First-principles data

gas-phase ion-pair formation e⁻ + IrCp → Ir⁻ + Cp⁺ + e⁻; CCSD(T)//ωB97X-D3(BJ) (remark: not checked against measurements); thermochemical onset at 0 K 9.77 eV
isolated neutral Br–Cs atom pair, energetically lowest electronic state obtained; scalar-relativistic r2SCAN; energy of the HOMO with the atoms 0.3 Å apart -4.24 eV; energy of the HOMO with the atoms 0.35 Å apart -3.16 eV; energy of the HOMO with the atoms 0.4 Å apart -3.63 eV; energy of the HOMO with the atoms 0.45 Å apart -3.09 eV; energy of the HOMO with the atoms 0.5 Å apart -3.93 eV; energy of the HOMO with the atoms 0.6 Å apart -3.17 eV
Si(100)-(2×1):H, one H per surface dimer atom, reaction Si-H* + Ir(acac)3 → Si-Ir(acac)2* + Hacac (ligand exchange on a hydrogen-ended surface), in-plane supercell area 1.18 nm²; r2SCAN+rVV10 (remark: crowded by its periodic images); change in activation energy on including ZPE, with the adsorbed state as the initial state -0.05 eV
Mg-doped tetragonal (P42/nmc) ZrO₂ with Mg on 3.12% of cation sites and compensating vacancies on 1.56% of O sites, -3% biaxial strain relative to the polar phase's (001) plane, lowest-energy orientation for this phase, one Zr₃₁MgO₆₃ SQS cell; r2SCAN+rVV10 (remark: this method missed its lab check); relative energy with respect to the ferroelectric Pca2_1 film -19.8 meV per formula unit
gas-phase ion-pair dissociation e⁻ + ScCl₂I → ScCl₂⁺ + I⁻ + e⁻; r2SCAN-D4//ωB97X-D3(BJ) (remark: not checked against measurements); thermochemical onset at 0 K 7.74 eV
8-formula-unit CaTiO₃ perovskite supercell with 4 La substituted for Ca and 4 Ga for Ti, single SQS, zero stress, space group P1, pseudocubic axes with a ≤ b ≤ c; DFT-PBEsol (remark: not checked against measurements; the perovskite cell's tilts and polarity may come from its cation order); mean angle subtended at a shared anion by adjacent octahedral cations 156.0 °; maximum absolute deviation of the lattice angles α, β, γ from 90° 0.5 °
amorphous In-Ga-Zn-O (In:Ga:Zn = 1:3:6), O atom (bonded to 2 In and 1 Zn; 3.62 Å from the defect) at interstitial H (charge +1; as a hydroxyl; nearest metals Ga at 2.4 Å, Zn at 2.4 Å, Zn at 2.6 Å, Ga at 3.2 Å and Zn at 3.4 Å); HSE06 on r2SCAN geometries (remark: such values missed their lab check; a learned potential made the glass); ¹⁷O NMR quadrupolar coupling parameter C_Q 6.30 MHz
amorphous In-Ga-Zn-O (In:Ga:Zn = 2:3:1), O atom (neighbours Ga at 1.90 Å (which has 4 O), Ga at 1.93 Å (3 O), Zn at 2.12 Å (5 O), In at 2.48 Å (6 O); 2.84 Å from the defect) at an O vacancy (charge +1; the missing O was bonded to 1 In and 2 Ga; nearest metals Ga at 1.7 Å, In at 2.1 Å, Ga at 2.6 Å, Ga at 2.6 Å and Ga at 3.4 Å); DFT-r2SCAN (remark: not checked against measurements; a learned potential made the glass; this form is never the stable one in HSE06); A_iso(¹⁷O) -77.0 MHz; oxygen-17 principal hyperfine parameter A of smallest magnitude -62.0 MHz; principal ¹⁷O HFCC (middle in magnitude) -62.0 MHz; largest-magnitude principal component of the oxygen-17 hyperfine interaction -106 MHz
the gas-phase dissociative electron attachment e⁻ + GeMe2(vinyl) → GeMe2⁻ + C2H3; PBE0-D3(BJ)//ωB97X-D3(BJ) (remark: not checked against measurements); thermochemical onset at 0 K 1.94 eV
B-doped Σ5 (310)[001] symmetric tilt grain boundary in bcc Mo, interstitial site, solute coverage 1.27 atoms/nm²; LAK + Landauer transport (remark: the same calculation in r2SCAN missed its lab check on pure metals' clean boundaries; may not be converged); solute contribution to the specific grain boundary resistance 0.030 fΩ m²; resistance-area product 0.733 fΩ m²; mean probability of electron backscattering at the interface 46.4 %; Landauer G/A 0.6334 ×10¹⁵ S/m²
monoclinic HfO₂ (space group P2₁/c), Se-on-O substitution, 4-fold Hf-coordinated O site, mean distance 2.20 Å, total magnetic moment 0 μB for q = +4 and 1 μB for q = +3, metastable configuration for q = +3; DFT-HSE06 (remark: it has rearranged away from the named sites; one charge is never the lowest (negative U)); configuration coordinate displacement ΔQ for the +4/+3 transition 4.29 amu^½ Å; largest shift in atomic position between the relaxed +4 and +3 charge states 0.35 Å
the gas-phase reaction AlH2I → AlHI + H; a collision-limit estimate on PBE0-D3(BJ) (remark: not checked against measurements); log10(k∞,max/s⁻¹) at 200 °C -18.8; log10(k∞,max/s⁻¹) at 300 °C -12.6; log10(k∞,max/s⁻¹) at 400 °C -8.2